Computed values

Calculations on a complex of Hf-site Ti and interstitial H ($\mathrm{Ti_{Hf}}$–$\mathrm{H_{i}}$) in ferroelectric orthorhombic hafnium(IV) oxide (charge +2, spin 1/2, about C1 symmetry, nucleus: O with 3 Hf at 2.06 to 2.17 Å, 2.77 Å from the atom with the most spin) with HSE06 hybrid DFT (remark: the electron may be partly the host's own) yield an isotropic ¹⁷O hyperfine coupling a of -3.91 MHz, an axial ¹⁷O hyperfine coupling b (A∥ = a + 2b) of -4.23 MHz, a quadrupole coupling eQVzz/h of ¹⁷O of 1.12 MHz, a field-gradient asymmetry η of 0.70, a net spin on the atom (in its Voronoi cell) of 0.023 electrons and a net s spin on the atom (in its PAW sphere) of 0.001 electrons. Calculations on a complex of Hf-site Ga and interstitial H ($\mathrm{Ga_{Hf}}$–$\mathrm{H_{i}}$) in ordered Hf$_{0.5}$Zr$_{0.5}$O$_2$ in No. 7 (polar orthorhombic phase, Hf and Zr in alternate (001) planes, charge -1, spin 1/2, about C1 symmetry, nucleus: O with 1 Ga at 1.99 Å, 2 Zr at 2.17 to 2.21 Å and 1 Hf at 2.23 Å, 1.99 Å from the atom with the most spin) with HSE06 hybrid DFT (remark: this charge is never the stable one) yield an isotropic ¹⁷O hyperfine coupling a of -70.4 MHz, an axial ¹⁷O hyperfine coupling b (A∥ = a + 2b) of -8.69 MHz, a net spin on the atom (in its Voronoi cell) of 0.061 electrons, a net s spin on the atom (in its PAW sphere) of 0.008 electrons and a net p spin on the atom (in its PAW sphere) of 0.042 electrons. Calculations on Zr-site Ir ($\mathrm{Ir_{Zr}}$) in monoclinic zirconium(IV) oxide in No. 14 (charge +3, spin 2, about C1 symmetry, nucleus: O with 1 Ir at 1.88 Å and 2 Zr at 2.26 to 2.48 Å, 1.88 Å from the atom with the most spin) with DD-PBE0 on HSE06 geometries yield an isotropic ¹⁷O hyperfine coupling a of -7.96 MHz, an axial ¹⁷O hyperfine coupling b (A∥ = a + 2b) of 8.38 MHz, a quadrupole coupling eQVzz/h of ¹⁷O of -4.64 MHz and a net spin on the atom (in its Voronoi cell) of 0.398 electrons. Calculations on Ti on Ga's site in β-Ga2O3 in C2/m (charge 0, spin 1/2, on the Ga site with 6 O at a mean 2.00 Å, about Cs symmetry, nucleus: O with 3 Ga at 1.86 to 2.05 Å and 1 Ti at 2.14 Å, 2.14 Å from the atom with the most spin, mean of 2 alike) with HSE06 hybrid DFT yield an isotropic ¹⁷O hyperfine coupling a of 1.82 MHz, an axial ¹⁷O hyperfine coupling b (A∥ = a + 2b) of -1.17 MHz, a quadrupole coupling eQVzz/h of ¹⁷O of -2.89 MHz, a field-gradient asymmetry η of 0.82, a net spin on the atom (in its Voronoi cell) of 0.016 electrons and a net p spin on the atom (in its PAW sphere) of -0.001 electrons. With DD-PBE0 on HSE06 geometries, we obtain for Ge-site Ag ($\mathrm{Ag_{Ge}}$) in argutite (germanium(IV) oxide) (charge -1, spin 1, about D2h symmetry, nucleus: O with 2 Ge at 1.82 to 1.84 Å and 1 Ag at 2.06 Å, 2.06 Å from the atom with the most spin, mean of 4 alike) an isotropic ¹⁷O hyperfine coupling a of -41.5 MHz, an axial ¹⁷O hyperfine coupling b (A∥ = a + 2b) of -15.1 MHz, a quadrupole coupling eQVzz/h of ¹⁷O of 8.21 MHz and a net spin on the atom (in its Voronoi cell) of 0.169 electrons. Calculations on Hf-site Ni ($\mathrm{Ni_{Hf}}$) in hafnium(IV) silicate in No. 141 (charge 0, spin 1, about C1 symmetry, nucleus: O with 1 Si at 1.61 Å, 1 Ni at 2.02 Å and 1 Hf at 2.08 Å, 2.02 Å from the atom with the most spin) with PBEsol on HSE06 geometries yield an isotropic ¹⁷O hyperfine coupling a of -21.1 MHz, an axial ¹⁷O hyperfine coupling b (A∥ = a + 2b) of -8.25 MHz, a quadrupole coupling eQVzz/h of ¹⁷O of -2.58 MHz and a net spin on the atom (in its Voronoi cell) of 0.088 electrons. Calculations on a complex of O-site F and Si-site P ($\mathrm{F_{O}}$–$\mathrm{P_{Si}}$) in zircon-type ZrSiO$_4$ (charge -1, spin 1/2, about C1 symmetry, nucleus: O with 1 P at 1.65 Å and 2 Zr at 2.18 to 2.24 Å, 4.21 Å from the atom with the most spin) with DD-PBE0 on HSE06 geometries (remark: this charge is never the stable one) yield an isotropic ¹⁷O hyperfine coupling a of -22.3 MHz, an axial ¹⁷O hyperfine coupling b (A∥ = a + 2b) of -1.96 MHz, a quadrupole coupling eQVzz/h of ¹⁷O of -4.87 MHz and a net spin on the atom (in its Voronoi cell) of 0.014 electrons. Calculations on a complex of a N-on-O antisite and an O-on-N antisite ($\mathrm{N_{O}}$–$\mathrm{O_{N}}$) in sinoite (disilicon dinitride oxide) (charge -1, spin 1/2, about C1 symmetry, nucleus: O with 2 Si at 1.61 to 1.63 Å, 1.61 Å from the atom with the most spin) with DD-PBE0 on HSE06 geometries (remark: this charge is never the stable one) yield an isotropic ¹⁷O hyperfine coupling a of -37.0 MHz, an axial ¹⁷O hyperfine coupling b (A∥ = a + 2b) of -14.7 MHz, a quadrupole coupling eQVzz/h of ¹⁷O of -4.59 MHz and a net spin on the atom (in its Voronoi cell) of 0.086 electrons. Calculations on a complex of Al-site C and Al-site Mg ($\mathrm{C_{Al}}$–$\mathrm{Mg_{Al}}$) in α-aluminum(III) oxide (charge +1, spin 1/2, about C1 symmetry, nucleus: O with 4 Al at 1.87 to 2.02 Å, 2.49 Å from the atom with the most spin) with DD-PBE0 on HSE06 geometries yield an isotropic ¹⁷O hyperfine coupling a of -18.9 MHz, an axial ¹⁷O hyperfine coupling b (A∥ = a + 2b) of -16.2 MHz, a quadrupole coupling eQVzz/h of ¹⁷O of 1.12 MHz and a net spin on the atom (in its Voronoi cell) of 0.089 electrons. With r2SCAN on HSE06 geometries, we obtain for a complex of Mg-site Li and Mg-site Li ($\mathrm{Li_{Mg}}$–$\mathrm{Li_{Mg}}$) in rock-salt magnesium monoxide (charge 0, spin 1, about D2h symmetry, nucleus: O with 4 Mg at 2.09 to 2.12 Å and 2 Li at 2.38 to 2.39 Å, with the most spin, mean of 2 alike) (remark: HSE06, which gave the structure, may spread the hole too far; in a test radical the isotropic part was over 25% off the all-electron value) an isotropic ¹⁷O hyperfine coupling a of -33.2 MHz and an axial ¹⁷O hyperfine coupling b (A∥ = a + 2b) of -44.2 MHz. Calculations on S on O's site next to Zr on Si's site in alpha-quartz SiO2 in P3221 (charge +3, spin 1/2, about C1 symmetry, nucleus: O with 1 Si at 1.66 Å and 1 Zr at 1.88 Å, 2.92 Å from the atom with the most spin) with r2SCAN on HSE06 geometries (remark: in a test radical the isotropic part was over 25% off the all-electron value) yield an isotropic ¹⁷O hyperfine coupling a of -9.11 MHz and an axial ¹⁷O hyperfine coupling b (A∥ = a + 2b) of -2.84 MHz.